Computed values

DFT-HSE06 gives a (110) slab of Ni2AgSi (about 8 Å thick (on the ordered crystal's own axes), with Au for the outermost Ag) a theoretical E_gap of 0.00 eV.
DFT-HSE06 predicts that the (001) surface of SrMg2Ag (space group Cmcm) (8.4 Å film) has a theoretical E_gap of 0.00 eV.
DFT-r2SCAN predicts that In3BNP3 (space group Cm) has a theoretical E_gap of 0.40 eV.
LDA (VWN) gives tin dioxide (space group Fd-3m) a theoretical E_gap of 1.89 eV. In the lab, SnO2 (P42/mnm) shows a band gap of 3.5 eV (approximate).
rVV10 gives Zn4TeSe3 (space group I4mm) a theoretical E_gap of 1.08 eV.
r²SCAN+SOC predicts that the (110) surface of Nb3Ru4Al (space group P4/mmm) (8.7 Å film) has a theoretical E_gap of 0.00 eV.
DFT-r2SCAN predicts that K2TlBr3 (space group Immm) has a theoretical E_gap of 4.09 eV.
evGW0@r²SCAN predicts that Ga4AlIn5P4Sb6 (space group Cm) has a theoretical E_gap of 0.75 eV.
DFT-HSE06 predicts that the Cd4HgS5(010) surface (space group Imm2) (10.3 Å film) has a theoretical E_gap of 2.13 eV.
HSE12 gives a (11-20) film of Rb2YScS4 (about 8 Å thick, with Na for the outermost Rb) a theoretical E_gap of 3.82 eV.
HSE12 gives HfZr3S8 (space group R-3m) a theoretical E_gap of 2.01 eV.
r²SCAN+rVV10 gives a 2D sheet of ZnMoF6 (space group C2/m) (1 layer) a theoretical E_gap of 0.58 eV.